DFT results

1. hydroxylated (101) face of α-cristobalite SiO2 with 4.9 OH nm⁻² present as single silanols, band of the O-H stretch of OH bonded to Hf (the 3rd highest in wavenumber of 3 such; one mode per cell) at the reacting site before the step Hf-O-H* + Zr(NMe2)4 → Hf-O-Zr(NMe2)3* + HNMe2 (earlier: HfCl4 binds at O-H and loses Cl as HCl, then H2O replaces the grafted group's Cl with OH, releasing HCl (three times)), cell area 1.6 nm²: DFT-PBEsol (remark: such values missed their lab check in r2SCAN+rVV10) harmonic wavenumber 3709 cm-1